Computed values

Calculations on the reaction SiH2I2* → SiH2I* + I* on Co/Si-terminated CoSi(100) precovered with 13.7 Si per nm² (1.17 nm² cell) with harmonic transition-state theory on RPBE//rev-vdW-DF2 yield a log10 of the backward rate constant in s⁻¹ (300 °C, per site at unit coverages) of -5.5 and a log10 of the reaction probability per collision from the gas (300 °C) of -11.8.

With ωB97M-V//r²SCAN+rVV10, we obtain for the etch step *Zn + *OH + HF(g) → *Zn-F + H2O(g) (HF turning OH into H2O, with its F going to Zn) on amorphous InGaZnO4 surface with an OH density of 6.9 nm⁻² (1.16 nm² cell) (remark: not checked against measurements; a better way to the gas may need less; one patch of a glass that a learned potential made; the surface is metastable, as it has a lower form) a desorption energy of the gaseous product of 1.50 eV.

Calculations on calcium and hafnium co-doped GaN, hexagonal BN-like polymorph with planarity enforced, 8.33% and 8.33% of cation sites respectively (clamped to the wurtzite phase's (0001) plane at 0% biaxial strain, one quasi-random Ga40Ca4Hf4N48 cell) with r²SCAN+rVV10 yield an effective coordination number of N of 3.0 and a mean bond length of N of 1.886 Å.

With r2SCAN, we obtain for the sodium–hafnium complex (Na_i–Hf_Si) in quartz (SiO2) (P3_221) (net spin 0 μB at charge +1 and 1 μB at charge 0) (remark: one charge is never the lowest (negative U); this method missed its lab check) a transition level above valence band (+1/0) of 5.88 eV and a transition level below conduction band (+1/0) of 0.72 eV.

With r²SCAN+rVV10, we obtain for the ligand transfer F* + Sn(acac)2 → acac* + SnF(acac), which hands acac to a top Al atom (originally bonded to 6 F) on α-AlF3(01-12) at its sixfold-coordinated site (1.92 nm² cell) (remark: not checked against measurements; the product has a lower form) a reaction energy (from the separated reactants to the separated products) of -1.02 eV and a desorption energy of the gaseous product of 2.77 eV.

Calculations on the tantalum–silicon complex (Ta_Hf–Si_Hf) in monoclinic HfO2 (P2_1/c) (charge 0, spin 1/2, about C1 symmetry, nucleus: O with 1 Si at 1.70 Å and 2 Hf at 2.13 Å, 1.7 Å from the atom with the most spin) with r²SCAN on HSE06 geometries yield a quadrupole coupling eQVzz/h of ¹⁷O of 2.35 MHz and a net spin on the atom (in its Voronoi cell) of 0.041 electrons.

Calculations on Sc randomly substituted for Al in ScAl (Pm-3m) (6.1 per 100 lattice sites, or 12% of the Al sites, begun with parallel moments, atoms at rest, averaged over directions, two spin channels in parallel) with LDA + Kubo-Greenwood on PBEsol geometries (remark: spin mixing could raise it; relaxed without spin) yield a residual resistivity of 143 μΩ cm and a residual resistivity per defect concentration of 23 μΩ cm per % of sites.

Calculations on gallium-site iron in Ga7AlAs8 (F-43m) (an ordered alloy, on the 24g site with 4 As neighbours at a mean 2.46 Å) with r²SCAN with HSE06 band edges (remark: this method missed its lab check on levels) yield a zero phonon line (electron capture at charge 0) of 0.75 eV, a relaxation energy (electron capture at charge 0) of 0.08 eV and an emission width at 300 K (electron capture at charge 0) of 0.16 eV.

Calculations on a bilayer of GaSe-type GaInSe2 (Se-Ga-In-Se from the bottom) on ZrSe2 sliding from AbC AccA to AbC BaaB stacking (sites lettered from the bottom, anions in capitals, strained to a common lattice) with optB86b-vdW (remark: not checked against measurements; sensitive to the choice of valence shells) yield an interlayer binding energy (in AbC AccA stacking) of 20.43 meV/Å², a sliding barrier (out of AbC AccA stacking) of 22.86 meV per unit cell, a sliding barrier per area (out of AbC AccA stacking) of 1.803 meV/Å², a sliding barrier (out of AbC BaaB stacking) of 8.07 meV per unit cell and a peak interlayer shear stress (out of AbC AccA stacking) of 354 MPa.

Calculations on the gas-phase protolysis Al(CH3CH(CH3)O)(CH3)Cl + HCl → Al(CH3CH(CH3)O)Cl2 + CH4 with ωB97X-D3(BJ) yield a Al-C distance (reacting bond in the first reactant) of 1.93 Å, a Al-C Mayer bond order (reacting bond in the first reactant) of 1.13, a Hirshfeld charge on the Al in the first reactant of 0.60 e, a H-Cl distance (reacting bond in the second reactant) of 1.28 Å and a H-Cl Mayer bond order (reacting bond in the second reactant) of 0.99.

Calculations on an extra Ni atom in amorphous MgAl2O4 (charge -1, Fermi level at mid-gap, mean over cells' lowest sites) with r2SCAN (remark: not checked against measurements; a learned potential made the glass) yield a solution energy (against bulk Ni) of 4.29 eV and a solution energy (against a free Ni atom) of -0.30 eV.

Calculations on the nitrogen–beryllium complex (N_As–Be_Ga) in zincblende GaAs (F-43m) (charge -1, atom: Ga with 1 N at 2.06 Å and 3 As at 2.51 to 2.53 Å, 2.1 Å from the defect) with r²SCAN ΔSCF (remark: such values missed their lab check, which had only other elements; one k-point can split like atoms by about 0.3 eV) yield a core-level Ga 2p binding-energy shift (relative to the perfect crystal) of 0.08 eV, an initial-state part of the Ga 2p shift (relative to the perfect crystal) of -0.06 eV and a final-state (screening) part of the Ga 2p shift (relative to the perfect crystal) of 0.14 eV.

With B3LYP-D4/C-PCM, we obtain for TS-4 in the hydrolysis of SiO2 in pure water, modelled as Si-O bond cleavage in the SiF3-OSi(OH)3 cluster (6 further explicit waters, in pure water, associative path; at this point: Si-O breaks) (remark: the vibrations don't confirm a saddle) a Si-O distance (bond to the leaving group) of 2.548 Å and a magnitude of the imaginary frequency of 29 cm-1.

Calculations on a shorted MFM stack of RuAl(110)/o-Hf0.5Zr0.5O2(001) (Pca21)/RuAl(110) (8 cation planes thick, ordered alloy, CsCl-type RuAl strained to fit the film, abrupt single-domain model, polarization counted from cubic fluorite, with 1/2 F added for each outermost cation at its top interface, polarized toward the top interface, at the interface that the polarization points away from) with r²SCAN+rVV10 (remark: not checked against measurements) yield an areal density of contacts from the film's Zr to the electrode's Ru of 6.3 per nm², a shortest length of contacts from the film's Zr to the electrode's Ru of 2.73 Å, a mean length of contacts from the film's Zr to the electrode's Ru of 3.28 Å, an areal density of contacts from the film's Hf to the electrode's Ru of 6.3 per nm², a shortest length of contacts from the film's Hf to the electrode's Ru of 2.78 Å and a mean length of contacts from the film's Hf to the electrode's Ru of 3.34 Å.

Calculations on gaseous SnF(OH) (name: fluoro(hydroxo)tin) with binary-encounter-Bethe (BEB) theory on G0W0 levels//ωB97X-D3(BJ) (remark: not checked against measurements) yield a total electron-impact ionization cross section at 100 eV of 6.87 Å², a total electron-impact ionization cross section at 200 eV of 5.72 Å², a total electron-impact ionization cross section at 500 eV of 3.50 Å² and a total electron-impact ionization cross section at 1000 eV of 2.16 Å².

Calculations on the gas-phase protolysis Rh(OH)Cl2 + H2O → Rh(OH)2Cl + HCl with collision-limit rate theory on ωB97M-V//ωB97X-D3(BJ) (remark: this method missed its lab check on rates; no saddle was found, and the real rate may be far lower; a ground state's spin is unsure) yield a log10 of an upper bound on the rate constant in cm³ molecule⁻¹ s⁻¹ (100 °C, high-pressure limit) of -15.5, a log10 of an upper bound on the rate constant in cm³ molecule⁻¹ s⁻¹ (200 °C, high-pressure limit) of -14.3, a log10 of an upper bound on the rate constant in cm³ molecule⁻¹ s⁻¹ (300 °C, high-pressure limit) of -13.4 and a log10 of an upper bound on the rate constant in cm³ molecule⁻¹ s⁻¹ (400 °C, high-pressure limit) of -12.8.

Calculations on adsorbed NH3 on Me-amd-precovered (2.5 nm⁻²) Ir(111) (1.61 nm² cell, Me-amd: N,N'-dimethylacetamidinate) with r²SCAN+rVV10//rev-vdW-DF2 (remark: the same calculation in rev-vdW-DF2 missed its lab check on clean surfaces; the clean surface's cell may differ in width) yield a change in adsorption energy from the clean surface (positive if weaker) of 0.52 eV.

With RPBE//rev-vdW-DF2, we obtain for the reaction ZrCpCl3* + Al* → ZrCpCl2* + AlCl* on Al-terminated D023-ZrAl3(110) (remark: this method puts whole depositions too far uphill) a reaction energy (each species adsorbed separately) of -0.41 eV.

With r²SCAN + T-matrix, we obtain for germanium-site bromine in zincblende GeSi (F-43m) (ordered model, charge +1) (remark: not checked against measurements; rough, as its electronic state depends on the k-points; the real, disordered material conducts heat much less well; rough, as an atom is too loosely held to be harmonic) a lowest resonant phonon-scattering frequency (sharp or broad, from the scattering phase shifts) of 1.6 THz.

With PBEsol, we obtain for wurtzite AlN with Zr on 6.25% of the cation sites and compensating vacancies on 2.08% of the cation sites ((0001) film at -3% biaxial strain, one quasi-random Al44Zr3N48 cell, uniform polarization reversal through the layered hexagonal structure) (remark: the same calculation in r2SCAN+rVV10 missed its lab check; real films switch at far lower fields) an intrinsic coercive field from the path's steepest slope (forward) of 40.5 MV/cm and an intrinsic coercive field from the path's steepest slope (backward) of 40.4 MV/cm.

With HSE06 ΔSCF on r²SCAN geometries, we obtain for an In atom (with a share of the trapped electrons; neighbours O at 2.15, 2.18, 2.22 and 2.24 Å; nearest metal Zn at 2.84 Å; 1.71 Å from the defect) at an O vacancy (charge 0; the missing O was bonded to 1 In, 1 Ga and 2 Zn; nearest metals Zn at 1.7 Å, In at 1.7 Å, Zn at 1.8 Å, Ga at 2.4 Å and Ga at 3.6 Å) in a-In–Ga–Zn–O with cation ratio In:Ga:Zn = 1:4:1 (remark: not checked against measurements; a learned potential made the glass) a core-level In 3d binding-energy shift (relative to its element's mean in the defect-free film) of -0.23 eV.

With transition-state theory on HSE06//r²SCAN+rVV10 with r²SCAN+rVV10's prefactor, we obtain for a single W adatom on monolayer WSe2 under 1.5% of biaxial tension (remark: the same calculation in r2SCAN+rVV10 missed its lab check on barriers; the adatom is metastable, as it's lower once it enters or rearranges the surface) a rate per path of hopping in the easiest direction (25 °C) of 4.7e+09 s⁻¹, a rate per path of hopping in the easiest direction (100 °C) of 1.9e+10 s⁻¹, a rate per path of hopping in the easiest direction (250 °C) of 9.4e+10 s⁻¹ and a rate per path of hopping in the easiest direction (400 °C) of 2.3e+11 s⁻¹.

With HSE06 on r²SCAN geometries, we obtain for an In atom (bonded to 5 O; 3.82 Å from the defect) at an O vacancy holding one H (charge +1; as H on metal; the missing O was bonded to 4 Zn; nearest metals Zn at 1.9 Å, Zn at 2.0 Å, Zn at 2.0 Å, Zn at 3.0 Å and Zn at 3.5 Å) in amorphous In-Zn-O with In:Zn = 1:3 (remark: such values missed their lab check, which had only other elements; a learned potential made the glass; the sign means little, as η is near 1) a quadrupole coupling C_Q of ¹¹⁵In of -314 MHz.

With r²SCAN+rVV10, we obtain for a cluster of 4 titanium atoms on the otherwise adsorbate-free (110) face of rutile TiO2 (lowest form found, unreacted with the surface) (remark: this method missed its lab check; a larger cell may hold a lower, longer shape; rests on an intact structure that is metastable against reacting with the surface; its magnetic state differs between methods; depends on the slab's thickness) an energy per atom relative to the bulk metal of -0.08 eV, a binding energy per atom against free atoms (positive if bound) of 4.95 eV and an energy to split into adsorbed clusters of 2 and 2 atoms of -0.29 eV.

Calculations on a Fe atom (in C4FeO4; bonded to 4 C, and to O of the surface) of the adsorbed product of the step Fe(CO)5 → Fe(CO)4* + CO on hydroxyl-terminated α-Al2O3(0001) at a bridging OH coverage of 15.3 nm⁻² (coverage 0.73 per nm²) with PBEsol ΔSCF on r²SCAN+rVV10 geometries (remark: its lab check passed, but had no case like this; its calibration, in a metal, may not carry over; the product may have lower forms; less sure, as electrons probably drifted into a level that the hole pulls down; less sure for a transition metal in a compound) yield a core-level Fe 2p3/2 binding energy (from the vacuum level of the adsorbate-free surface, calibrated to one measured line) of 713.48 eV.

With optB86b-vdW on r²SCAN geometries, we obtain for vacancy-mediated migration of sodium in NbSi2 (P6_222) (on Si's site, paired with a vacancy of Si) (remark: not checked against measurements) a solute-vacancy binding energy (positive if they attract) of 0.63 eV.

With detailed balance with unit sticking on RPBE//rev-vdW-DF2, we obtain for Al(C2H5)2(acac) adsorbed on Al-terminated NiAl(100) (acac: acetylacetonate) (remark: the same calculation in rev-vdW-DF2 missed its lab check on binding energies) a log10 of the desorption rate constant in s⁻¹ (200 °C) of 8.7, a log10 of the desorption rate constant in s⁻¹ (300 °C) of 10.7 and a log10 of the desorption rate constant in s⁻¹ (400 °C) of 12.1.

Calculations on silicon-site chromium in sinoite (Si2N2O) (charge +1, spin 1/2, about C1 symmetry, nucleus: Si with 1 O at 1.61 Å and 3 N at 1.71 to 1.76 Å, 2.97 Å from the atom with the most spin) with PBEsol on HSE06 geometries (remark: the isotropic part lacks core polarization) yield an isotropic ²⁹Si hyperfine coupling a of -15.8 MHz and an axial ²⁹Si hyperfine coupling b (A∥ = a + 2b) of -1.45 MHz.

Calculations on O on As's site in Al8SbAs7 (F-43m) (an ordered alloy, on the 24g site with 4 Al neighbours at a mean 2.47 Å, in the growth that favours it most, with chemical potentials relative to the elements of -5.51 eV for O and -1.25 eV for As) with r²SCAN with HSE06 band edges (remark: not checked against measurements) yield a formation energy with Fermi level at valence band top (charge +1) of 1.87 eV, a formation energy with Fermi level at valence band top (charge 0) of 3.00 eV, a formation energy with Fermi level at valence band top (charge -1) of 3.92 eV and a formation energy with Fermi level in mid gap of 2.70 eV.

With ωB97X-D3(BJ), we obtain for the TS of the protolysis Ga(C2H5)2(OH)(g) + H2O(g) → Ga(C2H5)(OH)2(g) + C2H6(g) (singlet path) a H-C distance (forming bond) of 1.44 Å and a H-C Mayer bond order (forming bond) of 0.40.

Calculations on a single Sb adatom on a clean WC(0001) slab terminated by W with r²SCAN+rVV10 yield a distance to the nearest W atom (at its lowest site) of 2.68 Å, a height above the clean surface's outermost atom (at its lowest site) of 2.21 Å, a Bader charge (at its lowest site) of -0.34 e and a magnitude of its Hirshfeld spin moment (at its lowest site) of 0.00 μB.

Calculations on ZrN (Fm-3m) (under a constant hydrostatic tension of 2 GPa, in tension along [111], other stresses relaxed, stress and strain counted from the hydrostatic state) with r2SCAN (remark: past the first instability in r2SCAN) yield a true tensile stress (at 50% tensile strain) of 86.9 GPa.